{"formula": "LiBi", "sg": "P4/mmm, no. 123", "case": "Sn substituting for Bi (Sn_Bi), substitution level 1/16", "xc": "r2SCAN meta-GGA", "DOS within ~0.4 eV of EF [states/eV per atom]": 0.332}
{"formula": "NbMo₅", "sg": "C2/m, no. 12", "xc": "r2SCAN meta-GGA", "average volume per atom [Å^3/atom]": 16.0}
{"formula": "(001)-oriented Y₄CoPd surface", "sg": "C2/c, no. 15", "case": "film 7.6 angstroms in thickness", "xc": "DFT (PBEsol)", "DOS within ~0.2 eV of EF [states/eV per atom]": 1.089}
{"formula": "SiO₂", "sg": "C2/m, no. 12", "case": "N substituting for O (N_O) (site 2 of 8), substitution level 1/24", "xc": "SOGGA", "total spin magnetic moment of the cell [μB]": 1, "maximum site-projected spin moment [μB]": 0.544}
{"formula": "CePdSb", "sg": "P6₃/mmc, no. 194", "xc": "PET-OMat-S (machine-learned potential)", "C44 [GPa]": 31.32, "νH": 0.314, "polycrystalline longitudinal elastic wave velocity vl [km s⁻¹]": 3.686, "polycrystalline transverse sound velocity [km s⁻¹]": 1.918, "Debye temperature from elastic constants [K]": 219.5}
{"formula": "Hf₃NbCN₂", "sg": "Imm2, no. 44", "case": "neutral missing Hf atom (V_Hf) (site 2 of 3), 35-atom cell, chemical potentials of the pure elements", "xc": "r2SCAN+SOC", "remark": "doubtful: it includes the strain energy of another functional's geometry", "defect formation energy [eV]": 2.83}
{"formula": "MnFe4Co", "sg": "P3m1", "case": "(11-20) surface, 6.1 Å film", "xc": "SevenNet-0 (machine-learned potential)", "E_surf [J/m^2]": 2.17}
{"formula": "WMo9Ge4Si2", "sg": "P1", "case": "Sn substituting for Si (next to 10 Mo), 1 in 4", "xc": "HSE06 hybrid DFT", "substitution energy E_sub [eV]": 1.95}
{"formula": "Sc3Ir2Zn", "sg": "P4/mmm", "case": "(110) surface, 4.5 Å film", "xc": "r2SCAN meta-GGA", "⟨dNN⟩ [Å]": 2.650, "distance between the top and bottom atomic planes of the slab [Å]": 2.369, "closest atom–atom distance [Å]": 2.610}
{"formula": "Sc₂InN₃", "sg": "P2/m, no. 10", "xc": "OFR2", "calculated largest Eg near the Fermi energy [eV]": 0.960, "calculated E_LUMO − E_HOMO [eV]": 0.960}
{"formula": "KN₃", "sg": "R-3m, no. 166", "xc": "r2SCAN+rVV10", "remark": "doubtful: the result may owe much to the strain of another method's geometry", "calculated Eg [eV]": 4.50}
{"formula": "RbScS₂O₈", "sg": "P-3, no. 147", "case": "neutral H at an interstitial site (Hᵢ), 36-atom simulation cell", "xc": "DD-RSH-CAM", "total spin magnetic moment of the cell [μB]": 1, "maximum site-projected spin moment [μB]": 0.863}
{"formula": "(10-11)-oriented PdCu₂Sn₄ surface", "sg": "R-3m, no. 166", "case": "film 3.7 angstroms in thickness", "xc": "DFT-LDA", "DOS within ~0.2 eV of EF [states/eV per atom]": 0.518}
{"formula": "WTi₂IrO₈", "sg": "Cmm2, no. 35", "case": "neutral missing Ti atom (V_Ti) (site 2 of 2), 24-atom cell, chemical potentials of the pure elements", "xc": "TPSS", "remark": "doubtful: it includes the strain energy of another functional's geometry", "defect formation energy [eV]": 8.06}
{"formula": "HfNbInC", "sg": "P-3m1, no. 164", "case": "neutral missing C atom (V_C) (next to 6 Nb), 32-atom cell, chemical potentials of the pure elements", "xc": "r2SCAN meta-GGA", "defect formation energy [eV]": 3.22}
{"formula": "(001)-oriented Pt₂Ni surface", "sg": "I4₁/amd, no. 141", "case": "film 22.8 angstroms in thickness", "xc": "vdW-DF-C09", "work function φ [eV]": 5.39}
{"formula": "La₂Pt₄Zn₃Al", "sg": "P-4m2, no. 115", "case": "neutral antisite La on the Pt sublattice (La_Pt) (site 2 of 3), 30-atom simulation cell", "xc": "HSE06 hybrid DFT", "DOS within ~0.4 eV of EF [states/eV per atom]": 0.522}
{"formula": "HfGe2SiO8", "sg": "Pm", "case": "neutral Si vacancy, 48-atom cell", "xc": "GW (G0W0@r2SCAN)", "calculated largest Eg near the Fermi energy [eV]": 2.172, "calculated E_LUMO − E_HOMO [eV]": 1.249}
{"formula": "Pd₃NiSe₈", "sg": "C2/m, no. 12", "case": "free-standing 2D crystal, 1-layer", "xc": "HSE06+D3(BJ)", "remark": "doubtful: it includes the strain energy of another functional's geometry", "heat of formation [eV atom⁻¹]": -0.11}
{"formula": "Li₂CeN₂", "sg": "P-3m1, no. 164", "xc": "HSE06 hybrid DFT", "average volume per atom [Å^3/atom]": 11.8}
{"formula": "(11-20)-oriented CaCdPH surface", "sg": "P6₃mc, no. 186", "case": "film 6.3 angstroms in thickness", "xc": "HSE06 hybrid DFT", "calculated Eg [eV]": 2.03}
{"formula": "CrSbSe₃", "sg": "Pnma, no. 62", "case": "Ti substituting for Cr (Ti_Cr), substitution level 1/8", "xc": "r2SCAN+rVV10", "remark": "doubtful: it includes the strain energy of another functional's geometry", "substitution energy E_sub [eV]": -0.97}
{"formula": "NbS", "sg": "P-3m1, no. 164", "case": "Cd substituting for Nb (Cd_Nb), substitution level 1/18", "xc": "GFN1-xTB (tight binding)", "remark": "doubtful: it relaxed to a cell whose proportions differ from the given one's by over 8%", "DOS within ~0.4 eV of EF [states/eV per atom]": 1.486}
{"formula": "Ni₂In₃Sn", "sg": "Pn-3m, no. 224", "xc": "SevenNet-l3i5 (machine-learned potential)", "heat of formation [eV atom⁻¹]": -0.17}
{"formula": "(101)-oriented Ir₂Rh surface", "sg": "P4/mmm, no. 123", "case": "film 10.5 angstroms in thickness", "xc": "HSE06 hybrid DFT", "remark": "doubtful: it includes the strain energy of another functional's geometry", "E_surf [J/m^2]": 2.90}
{"formula": "GaP", "case": "Se substituting for Ga (Se_Ga), 12.5% Se doping", "xc": "r2SCAN meta-GGA", "remark": "doubtful", "total spin magnetic moment of the cell [μB]": 0.312, "maximum site-projected spin moment [μB]": 0.071}
{"formula": "(110)-oriented Y₂CuGa surface", "sg": "Fm-3m, no. 225", "case": "film 9.9 angstroms in thickness", "xc": "HSE06 hybrid DFT", "remark": "doubtful: it includes the strain energy of another functional's geometry", "E_surf [J/m^2]": 1.17}
{"formula": "In2Al3PAs4", "sg": "P1", "case": "Si substituting for P, 1 in 4", "xc": "SevenNet-0 (machine-learned potential)", "substitution energy E_sub [eV]": 1.36}
{"formula": "CsRb3K2As2", "sg": "P3m1", "case": "Ba substituting for Cs, 1 in 4", "xc": "HSE06 hybrid DFT", "calculated largest Eg near the Fermi energy [eV]": 0.392, "calculated E_LUMO − E_HOMO [eV]": 0.000}
{"formula": "Tl4InI5", "sg": "Immm", "case": "(010) surface, 13.7 Å film", "xc": "DFT (PBEsol)", "calculated Eg [eV]": 1.92}
{"formula": "(110)-oriented NbVRu₂ surface", "sg": "P4/mmm, no. 123", "case": "film 6.2 angstroms in thickness", "xc": "r2SCAN meta-GGA", "⟨dNN⟩ [Å]": 2.567, "distance between the top and bottom atomic planes of the slab [Å]": 4.188, "closest atom–atom distance [Å]": 2.479}
{"formula": "Sr2ScBiO6", "sg": "R-3", "xc": "HSE06 hybrid DFT", "cell length a [Å]": 5.811, "c [Å]": 14.07, "density ρ [g/cm^3]": 6.356, "⟨dNN⟩ [Å]": 2.165, "closest atom–atom distance [Å]": 2.075}